Computed values

Calculations on a Zn atom (bonded to 4 O; 3.35 Å from the defect) (the higher in coupling of 2 such) at an O vacancy (charge +2; the missing O was bonded to 1 In and 3 Zn; nearest metals Zn at 1.7 Å, In at 2.0 Å, Zn at 2.6 Å, Zn at 3.1 Å and Zn at 3.2 Å) in a-InZnO (In:Zn = 1:3) with DFT-r2SCAN (remark: such values missed their lab check; a learned potential made the glass) yield a quadrupole coupling C_Q of ⁶⁷Zn of 16.9 MHz and a field-gradient asymmetry η of 0.59.
With LAK on r2SCAN geometries, we obtain for an O atom (neighbours Zn at 1.82 Å (which has 3 O), Zn at 1.94 Å (4 O), Zn at 1.94 Å (4 O); 3.07 Å from the defect) at an O vacancy holding one H (charge 0; as H on metal; the missing O was bonded to 1 Ga and 3 Zn; nearest metals Ga at 1.7 Å, Zn at 2.1 Å, Zn at 2.1 Å, Zn at 2.5 Å and Ga at 3.2 Å) in a-GaZnO (Ga:Zn = 1:5) (remark: not checked against measurements; a learned potential made the glass; this form is never the stable one in HSE06) an isotropic ¹⁷O hyperfine coupling of -37.9 MHz, a principal ¹⁷O hyperfine value (smallest in size) of -27.8 MHz, a principal ¹⁷O hyperfine value (middle in size) of -28.3 MHz and a principal ¹⁷O hyperfine value (largest in size) of -57.5 MHz.